Simulation summary

Task: estimate the r2SCAN0 result for chalcopyrite AlCuS2 (I-42d, No. 122).
Answer: single-crystal elastic constant C33 121 GPa, single-crystal elastic constant C44 52.3 GPa and single-crystal elastic constant C66 51.2 GPa

Q: What does PBE0 give for geikielite (TiMgO3)?
A: The single-crystal elastic constant C33 is 287 GPa, the single-crystal elastic constant C44 is 83.8 GPa and the single-crystal elastic constant C66 is 102 GPa.

Experimentally, Sc (P63/mmc) has a C33 of 105.1 GPa (α, close-packed hexagonal, single crystal, 300 K), a C44 of 27.2 GPa (α, close-packed hexagonal, single crystal, 300 K) and a C66 of 26.8 GPa (hcp, single crystal, 298 K).
Task: estimate the rVV10 result for hcp Sc (P63/mmc, No. 194).
Answer: single-crystal elastic constant C33 105 GPa, single-crystal elastic constant C44 30.7 GPa and single-crystal elastic constant C66 32.2 GPa

Task: estimate the PBE+D3 result for chalcopyrite ZnGeAs2 (I-42d).
Answer: single-crystal elastic constant C33 101 GPa, single-crystal elastic constant C44 51.8 GPa and single-crystal elastic constant C66 50.9 GPa